Computed values

ZnCdGe2O6 [No. 146] (temperature: 300, carriers: electrons, doping: 19) was studied in AMSET in r²SCAN, where its mobility of electrons at 300 K by AMSET equals 166 cm²/(V s), its Seebeck coefficient with 10¹⁹ electrons per cm³ at 300 K by AMSET equals -109 μV/K and its peak power factor with electrons at 300 K by AMSET equals 3.1 μW/(cm K²).

Within AMSET in r²SCAN, Cd2SiO4 [I-42m] (temperature: 300, carriers: electrons, doping: 19) is found to have a mobility of electrons at 300 K by AMSET of 39 cm²/(V s), a Seebeck coefficient with 10¹⁹ electrons per cm³ at 300 K by AMSET of -161 μV/K and a peak power factor with electrons at 300 K by AMSET of 3.0 μW/(cm K²).

Within AMSET in r²SCAN, LaSnSbO6 [P312] (temperature: 300, carriers: electrons, doping: 19) is found to have a mobility of electrons at 300 K by AMSET of 38 cm²/(V s), a Seebeck coefficient with 10¹⁹ electrons per cm³ at 300 K by AMSET of -167 μV/K and a peak power factor with electrons at 300 K by AMSET of 3.2 μW/(cm K²).